Simulation summary

HSE06 (relaxed in HSE06) + transition-state theory with r2SCAN prefactors gives interstitial hydrogen in low-density amorphous InGaZnO<sub>4</sub> (5.53 g/cm³) (168-atom supercell, sample 4) (remark: a learned potential made the glass; the activation energy is too high, to judge by measurements; corrected for the glass's own relaxation) a log D (base 10, D in cm²/s) at 100 °C with E<sub>F</sub> pinned at the CBM and trapping in the -1 charge state of -19.2.